| Compound | Space group | Method | Result |
|---|---|---|---|
| monoclinic AlKS<sub>2</sub> | C2/c | r2SCAN+rVV10 | mean electron effective mass 0.35 m_e |
| tetragonal Cu<sub>2</sub>RuSc<sub>2</sub> | I4/mmm | r²SCAN | unscreened plasma energy of free electrons 4.26 eV; lowest plasmon 12.49 eV; sunlight absorbed by an opaque piece 46 %; daylight through a 10 nm film 25 %; width of hyperbolic range 0.00 eV; mean interband ε2 from 800 to 2500 nm 30 |
| tetragonal Ga<sub>2</sub>NbRh | P4/mmm | r²SCAN | width of hyperbolic range 0.00 eV; mean interband ε2 from 800 to 2500 nm 35 |
| tetragonal Ca<sub>2</sub>MgNiSr | P4/mmm | r²SCAN | unscreened plasma energy of free electrons 3.31 eV; least unscreened plasma energy over polarisations 3.21 eV; lowest plasmon 9.54 eV; plasmonic quality −ε1/ε2 at 633 nm 0.57; sunlight absorbed by an opaque piece 40 %; daylight through a 10 nm film 42 % |
| tetragonal InMg<sub>2</sub>Rh<sub>3</sub> | P4/mmm | r²SCAN | field gradient Vzz (Mg) 0.19 ×10²¹ V/m²; field gradient's asymmetry (Mg) 0.00; quadrupole coupling size (Mg) 0.930 MHz; highest NQR line (Mg) 0.279 MHz; field gradient Vzz (In) -2.38 ×10²¹ V/m²; field gradient's asymmetry (In) 0.00 |
| Cs2(OH)Br | P21/m | HSE | calculated least direct gap 5.17 eV; calculated band gap with spin-orbit coupling 5.00 eV |
| orthorhombic N<sub>2</sub>SeSr<sub>4</sub> | Cmcm | r²SCAN | electron mass (along b) 0.33 m_e; electron mass (along c) 0.34 m_e; electron mass (along a) 0.35 m_e |
| tetragonal BClH<sub>4</sub>Na<sub>2</sub>O<sub>4</sub> | P4/nmm | r²SCAN | bulk modulus 37 GPa |